Computed values

We ran GGA-PBEsol on Cs2RbKI4 in Cmmm and found that its atomic volume is 51.3 Å³ per atom.

We ran HSE06 hybrid DFT on BaIrNiCu in R3m (+0.8% biaxial strain in the (0001) plane) and found that its atomic volume is 21.2 Å³ per atom.